Computed values

formula & system & theory & remark & isotropic component of the tin-119 hyperfine tensor [MHz] & axial component b of the tin-119 hyperfine tensor (A∥ = A_iso + 2b) [MHz] \\
\hline
rutile SnO2 & Cr atom occupying a Sn lattice site, charge +2, spin 1, about C2v symmetry, nucleus: Sn with 6 O at 2.05 to 2.13 Å, 3.16 Å from the atom with the most spin, mean of 2 alike & PBEsol on HSE06 geometries & the isotropic part lacks core polarization & -390 & -7.24 \\